Simulation summary

At the WC level, h-BN (+1% (0001) biaxial strain, out-of-plane dimension fixed) shows a calculated band gap of 3.4 eV. When unstrained BN (hexagonal, P63/mmc) is measured, the band gap is 5.9 eV.